{"formula": "CdxGe1−xTe (x = 0.743)", "sg": "F-43m", "case": "chemically disordered alloy", "xc": "HSE06 hybrid DFT", "remark": "The cell didn't keep the structure that is given, since its atoms moved up to 1.1 Å from their sites, so its values are those of a distorted form", "calculated E_gap [eV]": 1.45}
{"formula": "(LaxGd1−x)2O3 (x = 0.125)", "sg": "P-3m1", "case": "chemically disordered alloy", "xc": "HSE06 hybrid DFT", "calculated E_gap [eV]": 5.49}
{"formula": "CdSe1−xSx (x = 0.629)", "sg": "F-43m", "case": "chemically disordered alloy", "xc": "HSE06 hybrid DFT", "calculated E_gap [eV]": 1.87}
{"formula": "CdGe0.625Si0.375P2", "sg": "I-42d", "case": "random alloy", "xc": "HSE06 hybrid DFT", "calculated E_gap [eV]": 2.02}